Computed values

Within transition-state theory on r²SCAN on r²SCAN+rVV10 geometries, one H2O molecule in amorphous SiO2 with one OH group to six Si (modelled as Si36O75H6) (remark: not checked against measurements; the glass is a bond-switching model; may hold only below about 10^1 Pa; uncertain by an order of magnitude or more; a real film may be far more permeable; in some cells a lower path may be missing) is found to have a decadic logarithm of the gas permeability coefficient in mol/(m s Pa), low-concentration limit, 25 °C, median of 5 model cells of -22.1.

One H2 molecule in boron-doped amorphous silica (4 B per 15 Si, Si30B8O72 supercell) (at one cell's bottleneck, in a ring of 7 Si and 7 O atoms, centred 2.06 Å from the nearest atom of the undisturbed glass, closest contact H to O 2.16 Å) was studied in transition-state theory on r²SCAN+rVV10 (remark: not checked against measurements; the glass is a bond-switching model; uncertain by an order of magnitude or more; a real film may be far more permeable), where its decimal logarithm of the permeability P (mol m⁻¹ s⁻¹ Pa⁻¹) of that simulation cell in the dilute-gas limit at 25 °C equals -20.0, its decimal logarithm of the permeability P (mol m⁻¹ s⁻¹ Pa⁻¹) of that simulation cell in the dilute-gas limit at 200 °C equals -17.4, its decimal logarithm of the permeability P (mol m⁻¹ s⁻¹ Pa⁻¹) of that simulation cell in the dilute-gas limit at 400 °C equals -16.1 and its decimal logarithm of the permeability P (mol m⁻¹ s⁻¹ Pa⁻¹) of that simulation cell in the dilute-gas limit at 900 °C equals -14.6.